Within scalar-relativistic Hartree-Fock, the Sn + Pt system (two neutral atoms in free space) (collision: head-on, energy: CM frame, electronic state: lowest found) (remark: not checked against measurements) is found to have a turning-point distance for a collision energy of 1000 eV of 0.759 Å and a turning-point distance for a collision energy of 3000 eV of 0.558 Å.
Within scalar-relativistic LDA, the Se + Tl system (two neutral atoms in free space) (collision: head-on, energy: CM frame, electronic state: lowest found) (remark: not checked against measurements) is found to have a turning-point distance for a collision energy of 300 eV of 0.944 Å, a turning-point distance for a collision energy of 1000 eV of 0.701 Å and a turning-point distance for a collision energy of 3000 eV of 0.513 Å.
Within scalar-relativistic ωB97M-V, the Ti + Sn system (two neutral atoms in free space) (collision: head-on, energy: CM frame, electronic state: lowest found) (remark: not checked against measurements) is found to have a turning-point distance for a collision energy of 1 eV of 2.089 Å, a turning-point distance for a collision energy of 3 eV of 1.936 Å, a turning-point distance for a collision energy of 10 eV of 1.682 Å, a turning-point distance for a collision energy of 30 eV of 1.419 Å, a turning-point distance for a collision energy of 100 eV of 1.119 Å and a turning-point distance for a collision energy of 300 eV of 0.846 Å.
an isolated pair of neutral Ni and Tl atoms (lowest electronic state found, head-on collision, by centre-of-mass energy) was studied in scalar-relativistic MP2 (remark: not checked against measurements; lacks spin-orbit coupling, which matters here; far from CCSD(T), as second order isn't enough), where its turning-point distance for a collision energy of 1 eV equals 1.804 Å and its turning-point distance for a collision energy of 3 eV equals 1.731 Å.
the Cl + Xe system (two neutral atoms in free space) (collision: head-on, energy: CM frame, electronic state: lowest found) was studied in scalar-relativistic PBE0 (remark: not checked against measurements), where its turning-point distance for a collision energy of 1000 eV equals 0.594 Å and its turning-point distance for a collision energy of 3000 eV equals 0.3994 Å.
Within scalar-relativistic ωB97M-V, an isolated pair of neutral Zn and Pt atoms (lowest electronic state found, head-on collision, by centre-of-mass energy) (remark: not checked against measurements) is found to have a turning-point distance for a collision energy of 300 eV of 0.888 Å, a turning-point distance for a collision energy of 1000 eV of 0.663 Å and a turning-point distance for a collision energy of 3000 eV of 0.4898 Å.
Within scalar-relativistic ωB97M-V, the Cl + Os system (two neutral atoms in free space) (collision: head-on, energy: CM frame, electronic state: lowest found) (remark: not checked against measurements) is found to have a turning-point distance for a collision energy of 300 eV of 0.830 Å, a turning-point distance for a collision energy of 1000 eV of 0.596 Å and a turning-point distance for a collision energy of 3000 eV of 0.421 Å.
the Ba + Tl system (two neutral atoms in free space) (collision: head-on, energy: CM frame, electronic state: lowest found) was studied in scalar-relativistic PBE0 (remark: not checked against measurements; lacks spin-orbit coupling, which matters here), where its turning-point distance for a collision energy of 1 eV equals 2.491 Å, its turning-point distance for a collision energy of 3 eV equals 2.291 Å, its turning-point distance for a collision energy of 10 eV equals 1.973 Å, its turning-point distance for a collision energy of 30 eV equals 1.656 Å and its turning-point distance for a collision energy of 100 eV equals 1.322 Å.